First-principles data

SnGeSb4Se8 (space group P1, #1) | SevenNet-l3i5+D3(BJ) (machine-learned potential) | bulk modulus 31 GPa
K2WCl6 (space group Fm-3m) | PBE | bulk modulus 13 GPa